Computed values

When Pd-site Ni (Ni_{Pd}) (12-fold site) in tetragonal MnPd₅Ga in P4/mmm (1 in 20) is calculated with MACE-MPA-0 (machine-learned potential), the substitution energy is 0.42 eV.
When the (100) facet of orthorhombic BaMgS₂ in Pmmn (12.5 Å film) is calculated with HISS, the calculated energy band gap is 3.93 eV.
When orthorhombic Mn₂VCo₄Ga in Amm2 is calculated with PBEsol (remark: doubtful: it relaxed to a cell whose proportions differ from the given one's by over 8%), the magnetization M is 1.24 μ_B/atom.
When the (001) surface of TiTaGe in I4/mmm (7.1 Å film) is calculated with LDA, the work function is 3.97 eV.
We ran r2SCAN on a neutral H interstitial (Hᵢ) in rhombohedral MgZn₆Se₇ in R3m (42-atom cell) (remark: doubtful: the moment doesn't fit the electron count, so bands are partly filled on this k-mesh) and found that its calculated maximum gap around the Fermi energy is 1.881 eV and its calculated energy gap between occupied and unoccupied states is 0.000 eV.
When orthorhombic BaZnO₂ in Pna2₁ is calculated with TM, the calculated energy band gap is 2.15 eV.
When the (11-20) surface of Zr4C2TeSe in P-6m2 (8.7 Å film) is calculated with r2SCAN+SOC, the work function is 3.69 eV.
We ran HSE06 on the (001) facet of orthorhombic Mn₆Co₅Ni in Immm (6.0 Å film) (remark: doubtful) and found that its spin polarisation of the electronic states near the Fermi level is 11.69 %.
We ran SOGGA on monoclinic Ag₈Zn₂Ga in C2/m and found that its average DOS within approximately ±0.4 eV of the Fermi level is 0.272 states/eV per atom.
When the (101̄0) facet of trigonal Rh₂In₂Sn in P3̄m1 (7.7 Å film) is calculated with PBEsol, the surface energy is 1.46 J/m².
We ran vdW-DF3-opt2 on cubic TiNbZn₄ in F4̄3m and found that its average DOS within approximately ±0.4 eV of the Fermi level is 0.983 states/eV per atom.
When the (101̄0) facet of trigonal Y₃Sb₂S in P3̄m1 (10.8 Å film) is calculated with PBEsol, the average DOS within approximately ±0.2 eV of the Fermi level is 0.608 states/eV per atom.
When cubic TaRuCoZn in F4̄3m is calculated with r2SCAN, the lattice parameter a is 6.010 Å, the crystal density is 12.43 g/cm^3, the mean NN distance is 2.603 Å and the minimum distance between any two atoms is 2.603 Å.
We ran BEEF-vdW on the (110) facet of cubic Sc₂IrCo in Fm3̄m (6.7 Å film) and found that its average DOS within approximately ±0.2 eV of the Fermi level is 0.850 states/eV per atom, its spin polarisation of the electronic states near the Fermi level is -33.73 % and its highest spin magnetic moment among all atomic sites is 0.857 μ_B.
When orthorhombic TiCo₂Al in Imm2 is calculated with PBEsol, the transverse elastic wave velocity in the polycrystal is 2.636 km s⁻¹ and the Debye temperature from elastic constants is 386.5 K.
When the (010) facet of monoclinic PtPdIn in C2/m (4.1 Å film) is calculated with r2SCAN, the work function is 4.62 eV.
When Zr3Ti3N in P1 is calculated with r2SCAN, the average nearest-neighbor distance for titanium atoms is 2.088 Å.
We ran PBEsol on a neutral Nb vacancy in CaNb2Ir2 in I4/mmm (25-atom cell, from the pure elements) and found that its E_f is 2.60 eV.
When the (101̄0) facet of trigonal ZrNiAuAl in P3̄m1 (3.7 Å film) is calculated with HSE06 (remark: doubtful: it includes the strain energy of another functional's geometry), the surface energy is 2.12 J/m².
When tetragonal Mn₄Fe₄Co in I4/mmm is calculated with PBEsol, the ΔEf is 0.07 eV per atom.
When the (010) facet of monoclinic ordered Cd₀.₈Zn₀.₂S₀.₆Se₀.₄ in Cm (4.1 Å film) is calculated with vdW-DF-cx (remark: doubtful: it includes the strain energy of another functional's geometry), the surface energy is 0.46 J/m².
We ran PET-OMAD-S (machine-learned potential) on the (110) surface of Ba2Al in C2/m (8.8 Å film) (remark: doubtful: a label or description may not fit the structure that was computed) and found that its surface energy is 0.25 J/m².
We ran r2SCAN+rVV10 on Si-site Sn (Sn_{Si}) (site 2 of 2) in tetragonal YSi₃ in I4/mmm (1 in 24) and found that its average DOS within approximately ±0.4 eV of the Fermi level is 0.344 states/eV per atom.
In experiments on WB (I41/amd), a = 3.115, c = 16.92 Å (α-MoB type, tetragonal) and the density is 16 g/cm³ (δ, tetragonal). When α-WB in I4₁/amd is calculated with r2SCAN, the lattice parameter a is 3.129 Å, the c-axis length is 16.90 Å, the crystal density is 15.63 g/cm^3, the mean NN distance is 2.102 Å and the minimum distance between any two atoms is 1.888 Å.
We ran LDA on orthorhombic Mn₂V₂Cr₃Ru in Pmmm and found that its magnetization M is 0.19 μ_B/atom.
We ran DD-PBE0 on S-site Cl (Cl_{S}) in hexagonal KLiS in P6₃/mmc (1 in 8) (remark: doubtful) and found that its net spin magnetic moment per cell is 0.500 μ_B and its highest spin magnetic moment among all atomic sites is 0.006 μ_B.
We ran PBEsol on tetragonal Ag₂InBS₄ in I4̄ (remark: without LO-TO splitting) and found that its maximum zone-center phonon frequency (no LO-TO splitting) is 606 cm⁻¹.
When the (100) surface of BaCuCrAs2 in I-4m2 (8.1 Å film) is calculated with LDA (remark: doubtful: it includes the strain energy of another functional's geometry), the surface energy is 1.01 J/m².
We ran HISS on O-site Se (Se_{O}) (site 1 of 3) in monoclinic K₄V₂O₇ in C2/m (3.57% Se) and found that its calculated maximum gap around the Fermi energy is 4.655 eV and its calculated energy gap between occupied and unoccupied states is 4.655 eV.
When cubic Ti₄CoIr₃As₄ in P4̄3m is calculated with HSE06, the cell volume per atom is 16.2 Å3/atom.
When C-site Ge (Ge_{C}) (site 3 of 3) in monoclinic Zr₂Ta₃C₅ in C2/m (1 in 15) is calculated with LDA, the average DOS within approximately ±0.4 eV of the Fermi level is 0.296 states/eV per atom.
When the (0001) facet of hexagonal Ti₄Al₃ in P6₃/m (11.2 Å film) is calculated with LDA, the work function is 4.49 eV.